Task: estimate the r2SCAN meta-GGA result for In2Te3Tl2 (space group R-3m).
Answer: enthalpy of formation -0.40 eV atom⁻¹

Task: estimate the vdW-DF3-opt2 result for Br3GaMg (space group R-3).
Answer: enthalpy of formation -1.11 eV atom⁻¹

Q: What does DFT (PBEsol) give for LiAl2Se3Br (space group Cm)?
A: The enthalpy of formation is -1.01 eV atom⁻¹.

Task: estimate the HSE06 hybrid DFT result for PdGeS3 (space group Pmma).
Answer: enthalpy of formation -0.47 eV atom⁻¹

Q: What does r2SCAN+rVV10 give for TlVOF4 (space group C2)?
A: The enthalpy of formation is -2.71 eV atom⁻¹.

Q: What does r2SCAN+rVV10 give for O13Re2Sb4 (space group P-1)?
A: The enthalpy of formation is -1.59 eV atom⁻¹.

Q: What does r2SCAN meta-GGA give for Ba2KO10Ta3 (space group Amm2)?
A: The enthalpy of formation is -3.16 eV atom⁻¹.

Q: What does r2SCAN meta-GGA give for BeCCa (space group P63/mmc)?
A: The enthalpy of formation is 0.00 eV atom⁻¹.